Simulation summary

fluorinated MgO(111), with 13.1 bridging F per nm², after adsorbing 4.4 HF per nm², 0.92 nm² cell | r²SCAN+rVV10 (remark: a rebuilt layer, which a real surface needn't reach; from a provisional projection) | mean ICOHP prior to modification of the retained back-bonds to F and O neighbours, for surface Mg later bound to 1 newly introduced F: -1.37 eV | ICOHP averaged over the intact back bonds from surface Mg carrying 1 added F to its F and O neighbors, after modification: -1.40 eV